compound  space group  theory  result
monoclinic Na3PaI2Cl6  C2/m  r2SCAN shifted to the HSE06 gap + SOC  refractive index at long wavelengths 1.83; electronic permittivity 3.35; refractive index at 589 nm 1.99; birefringence at long wavelengths 0.045; birefringence at 589 nm 0.176; onset of direct absorption at 1 per μm 1.92 eV
monoclinic FrMnF4·2H2O  C2/c  r2SCAN+U shifted to the HSE06 gap  refractive index at long wavelengths 1.49; electronic permittivity 2.23; refractive index at 589 nm 1.51; birefringence at long wavelengths 0.061; birefringence at 589 nm 0.065; Abbe number 62
monoclinic C6H4Cl2CuN2  P21/c  r2SCAN+rVV10 shifted to the HSE06 gap  refractive index at long wavelengths 1.78; electronic permittivity 3.16; refractive index at 589 nm 1.82; birefringence at long wavelengths 0.297; birefringence at 589 nm 0.320; Abbe number 23
trigonal CeVI6  P-31m  r2SCAN+U+rVV10 shifted to the HSE06 gap  refractive index at long wavelengths 2.62; electronic permittivity 6.86; refractive index at 589 nm 2.25; birefringence at long wavelengths 0.607; birefringence at 589 nm 0.194; onset of direct absorption at 1 per μm 0.64 eV
monoclinic C6H15BrN2O4  P21  r2SCAN+rVV10 shifted to the HSE06 gap  refractive index at long wavelengths 1.58; electronic permittivity 2.49; refractive index at 589 nm 1.59; birefringence at long wavelengths 0.009; birefringence at 589 nm 0.009; Abbe number 57
orthorhombic RbMg(NH)(NH2)  Pnma  r2SCAN+rVV10 shifted to the HSE06 gap  refractive index at long wavelengths 1.72; electronic permittivity 2.95; refractive index at 589 nm 1.76; birefringence at long wavelengths 0.042; birefringence at 589 nm 0.059; Abbe number 24
monoclinic Rb2LiBP2  C2/m  r2SCAN+rVV10 shifted to the HSE06 gap  refractive index at long wavelengths 2.25; electronic permittivity 5.08; refractive index at 589 nm 2.53; birefringence at long wavelengths 0.414; birefringence at 589 nm 0.680; onset of direct absorption at 1 per μm 2.53 eV
monoclinic KSbB2O6  Cc  r2SCAN shifted to the HSE06 gap  refractive index at long wavelengths 1.67; electronic permittivity 2.77; refractive index at 589 nm 1.68; birefringence at long wavelengths 0.082; birefringence at 589 nm 0.085; Abbe number 56
orthorhombic KCuZnS2  Cmme  r2SCAN shifted to the HSE06 gap  refractive index at long wavelengths 2.16; electronic permittivity 4.65; refractive index at 589 nm 2.25; birefringence at long wavelengths 0.096; birefringence at 589 nm 0.129; Abbe number 17
monoclinic TiIrO4  Pc  r2SCAN shifted to the HSE06 gap  refractive index at long wavelengths 3.68; electronic permittivity 13.6; refractive index at 589 nm 2.23; birefringence at long wavelengths 0.620; birefringence at 589 nm 0.922; onset of direct absorption at 1 per μm 1.13 eV
tetragonal AgBi2CuO2S2  P-4m2  r2SCAN shifted to the HSE06 gap  refractive index at long wavelengths 2.98; electronic permittivity 8.90; refractive index at 589 nm 3.35; birefringence at long wavelengths 0.106; birefringence at 589 nm 0.092; onset of direct absorption at 1 per μm 1.72 eV
monoclinic Cs8Au3I4  C2/m  r2SCAN+rVV10 shifted to the HSE06 gap  refractive index at long wavelengths 2.18; electronic permittivity 4.74; refractive index at 589 nm 1.82; birefringence at long wavelengths 0.336; birefringence at 589 nm 0.068; onset of direct absorption at 1 per μm 0.50 eV